Boltzmann equation in PET-MAD (on a structure that the potential relaxed and DFT didn't) predicts that PtO$_{2}$ (No. 227) (temperature: 300) has a phonon mean free path at which the normalized cumulative κ$_{L}$ reaches 0.5 (BTE with an MLFF, T = 300 K) of 225.9 nm. r²SCAN, for the best-conducting or the mean polarisation predicts that 1T-TaS$_{2}$ has a ħω at interband Im ε = 1 (best-conducting or mean polarization) of 0.57 eV and a lowest plasmon energy for the most conductive or the average polarisation of 21.97 eV. DFT-r2SCAN gives LiNbIrIn (No. 216) a static dielectric constant ε$_{0}$ of 38. DD-RSH-CAM with spin-orbit coupling predicts that BaSrTh$_{2}$N$_{4}$ (No. 187) has a calculated energy band gap of 1.6 eV.